Sc9SbGe6 [P-31m], far pair by r2SCAN -> d_min(Sb–Sb) 4.651 Å